- ZrIr6Al [P4/mmm], -1% uniaxial strain along [001]: WC near-Fermi-level density of states (DOS, window half-width ≈ 0.2 eV) 0.841 states/eV per atom
- YUBi2 [P4/mmm]: DFT (LDA) volume per atom 29.5 Å³ per atom